When Ta(CH₃O)* on Si-terminated TaSi₂(101̄2) is calculated with rev-vdW-DF2, the shortest bond from adsorbate Ta to surface Si is 2.56 Å, the shortest bond from adsorbate Ta to surface Ta is 3.19 Å, the C-H bond length within the adsorbate is 1.10 Å, the Ta-O bond length within the adsorbate is 1.87 Å and the C-O bond length within the adsorbate is 1.41 Å.